Simulation summary

| compound | space group | case | method | remark | result |
|---|---|---|---|---|---|
| CuZn2InSe4 | I-42m | - | HSE06 hybrid DFT | - | volume 24 Å³ per atom |
| Cu2MoO4 | I4_1/amd | - | HSE06 hybrid DFT | relaxed again to a c axis 19% longer than its try's | highest vibration at Γ, without the longitudinal shift, in HSE06 979 cm⁻¹; strength of the strongest infrared line in HSE06 2303 km/mol per formula unit; strength per volume of all the infrared lines in HSE06 27.19 km/mol per Å³; share of the strongest infrared line in the strength of all, in HSE06 70 %; frequency of the strongest infrared line in HSE06 914 cm⁻¹ |
| Mg3AsN | Pnma | - | r2SCAN meta-GGA | - | net magnetic moment 0.0 μB per atom |
| Ti2Si | I4/mcm | (201) face | r2SCAN meta-GGA | - | surface energy 2.5 J/m² |